First-principles data

r²SCAN run on ScZr3In3 (P63/m) finished: calculated VBM–CBM gap = 0.00 eV
r²SCAN run on ZrTi2V3C6 (P-1) finished: density of states N(E) averaged over approximately E_F ± 0.4 eV = 0.396 states/eV per atom
LDA run on Zn2Cd2Se3Te (C2), bismuth incorporated on the tellurium sublattice (BiTe), 1/4 substitution (remark: doubtful) finished: total spin moment m_s of the cell = 0.211 μB, largest on-site spin moment = 0.105 μB
LDA run on Bi2O2BrI (P4mm) finished: direction-averaged hole mass m_h (harmonic mean) = 0.685 mₑ
HSE12 run on BaGaAlTe4 (P4/nbm), (100) surface, 4.2 Å film finished: calculated VBM–CBM gap = 2.92 eV
r²SCAN run on PtPbF6 (R-3m) finished: average volume per atom = 13.6 Å3/atom
PBEsol run on Sn2Fe4U (P42/mnm), (100) facet, 7.1 Å thick film finished: γ_surf = 1.19 J m-2
EAM (force field) run on NiPd3Co3 (R3m), (11-20) facet, 6.5 Å thick film finished: γ_surf = 1.87 J m-2
r²SCAN run on MgRbH2F (P4/mmm), neutral magnesium self-interstitial (Mg_i), 40-atom supercell finished: maximum host-atom displacement = 1.191 Å
r²SCAN run on zircon-type yttrium orthovanadate, ruthenium incorporated on the vanadium sublattice (Ru_V), 1/6 substitution finished: total spin moment m_s of the cell = 1.001 μB, largest on-site spin moment = 0.685 μB
r2SCAN+SOC run on ScSeS (P-1), (010) facet, 9.6 Å thick film finished: EA = 4.08 eV
r²SCAN run on Sr2Ni2As2N (C2/m), (010) surface, 9.9 Å film finished: work function Φ = 3.75 eV
r²SCAN run on SnInPt4Ba2 (P-3m1), neutral tin on the platinum site (SnPt) (next to 3 Pt and 3 Sn), 32-atom supercell, elemental reference states (remark: doubtful) finished: formation energy = 0.73 eV
HISS run on InFe2Nb (Fm-3m), (110) facet, 4.3 Å thick film finished: magnetization M = 1.28 Bohr magnetons per atom
HSE06 run on ZnHg2Se3 (P3m1), (11-20) facet, 10.5 Å thick film finished: calculated VBM–CBM gap = 1.43 eV
LDA run on KGeH3 (Pmn21), neutral H vacancy (site 2 of 2), 40-atom cell finished: calculated maximum bandgap in the neighbourhood of the Fermi energy = 1.233 eV, calculated E_LUMO − E_HOMO = 0.505 eV
HSE12s run on GaB3N3P (P3m1), (11-20) facet, 7.2 Å thick film finished: calculated VBM–CBM gap = 1.45 eV
PBEsol run on ordered Mg0.2Zn0.8Zr (P4/mmm), (101) facet, 6.5 Å thick film finished: calculated VBM–CBM gap = 0.00 eV
HISS run on FeBaSi3 (I4mm), (100) facet, 10.6 Å thick film finished: density of states N(E) averaged over approximately E_F ± 0.2 eV = 0.158 states/eV per atom, spin polarization around the Fermi energy = 12.28 %, largest on-site spin moment = 2.802 μB
r²SCAN run on NbRh (Pmma), Hf substituting for Nb (site 2 of 2), 1 in 12 finished: substitution energy E_sub = -0.45 eV
HSE06 run on PtZrGe (P63mc), (11-20) facet, 4.3 Å thick film finished: density of states N(E) averaged over approximately E_F ± 0.2 eV = 0.266 states/eV per atom
HSE06 run on CdCaBaAs2 (Cmc21), (100) facet, 4.4 Å thick film finished: ionization energy = 2.91 eV
r2SCAN+SOC run on ZnAgSr2 (P4/mmm), neutral vacancy on the zinc sublattice (VZn), 32-atom supercell finished: density of states N(E) averaged over approximately E_F ± 0.4 eV = 0.743 states/eV per atom
MACE-MPA-0 (machine-learned potential) run on Rh2CeSi2 (I4/mmm), iridium incorporated on the rhodium sublattice (IrRh), 1/10 substitution finished: substitution energy E_sub = 0.05 eV